Calculated properties

At the PBE+D3 level, 211 MAX phase AlV$_{2}$C (remark: the same as without the splitting, since it is a metal in PBE+D3) shows a highest phonon at Γ with LO-TO splitting of 719 cm⁻¹.
At the BLYP level, rhombohedral CrSc$_{3}$O$_{6}$ [R$\bar{3}$] (remark: the highest of several in any direction) shows a LO phonon at Γ of 681 cm⁻¹.